Calculated properties

| formula | symmetry | case | method | remark | result |
|---|---|---|---|---|---|
| 4H-SiC | P63mc | As on Si's site next to S on C's site, in its lowest form at each charge | HSE06 | the pair may not be bound; not checked against measurements | P_min (q = +2, EF at VBM), lowest principal value of the elastic dipole tensor Pij (P > 0 for expansion) 15.2 eV; P2 (principal elastic dipole components ordered P1 ≤ P2 ≤ P3, positive = expansive), q = +2, EF = E_VBM 21.2 eV; largest eigenvalue of the defect force-dipole tensor at charge +2, with the Fermi level at the valence band edge (positive when the defect expands the lattice) 21.2 eV |
| rutile germanium(IV) oxide | P4_2/mnm, no. 136 | complex of hydrogen in an interstitial position and gallium at the germanium position, ground-state structure at each charge state q | HSE06 | not checked against measurements | lowest eigenvalue of the elastic dipole tensor in charge state 0 (positive for lattice expansion) 4.5 eV; intermediate eigenvalue of the elastic dipole tensor in charge state 0 (positive for lattice expansion) 8.3 eV; largest principal value of the elastic dipole tensor in charge state 0 (positive for lattice expansion) 11.5 eV |
| zinc-blende GaAs | F-43m | Sn on Ga's site next to a vacancy of Ga, in its lowest form at each charge | HSE06 | - | P_min (q = -2, EF at VBM), lowest principal value of the elastic dipole tensor Pij (P > 0 for expansion) -3.3 eV; P2 (principal elastic dipole components ordered P1 ≤ P2 ≤ P3, positive = expansive), q = -2, EF = E_VBM -2.6 eV; largest eigenvalue of the defect force-dipole tensor at charge -2, with the Fermi level at the valence band edge (positive when the defect expands the lattice) -2.1 eV |
| rutile SnO2 | P42/mnm | Sb on Sn's site next to Zn on Sn's site, in its lowest form at each charge | HSE06 | the supercell may bias an open shell's anisotropy; not checked against measurements | P_min (q = +1, EF at VBM), lowest principal value of the elastic dipole tensor Pij (P > 0 for expansion) -0.9 eV; P2 (principal elastic dipole components ordered P1 ≤ P2 ≤ P3, positive = expansive), q = +1, EF = E_VBM -0.2 eV; largest eigenvalue of the defect force-dipole tensor at charge +1, with the Fermi level at the valence band edge (positive when the defect expands the lattice) 0.1 eV |